Computed values

Compound & System & Theory & Remark & Ga 2p3/2 core-level binding energy (CLBE, from the surface's pre-adsorption vacuum level, aligned to one measured peak) [eV] \\
\hline
bare GaAs(110) surface & surface Ga atom (bonded to 3 As, and to N of the adsorbate; 0.2 Å below the adsorbate-free surface's top heavy atom; one of 2 alike) beside intact adsorbed Zr(NMe2)4, 0.74 nm⁻² coverage & r2SCAN ΔSCF on r2SCAN+rVV10 geometries & its lab check passed, but had no case like this; its calibration, in a metal, may not carry over & 1121.81 \\